At the r2SCAN meta-GGA level, Pd2AuZn4 (I4/mmm, No. 139) shows a reflectivity (450 nm) of 52 %, a reflectivity (550 nm) of 76 %, a reflectivity (633 nm) of 81 % and a reflectivity (650 nm) of 81 %.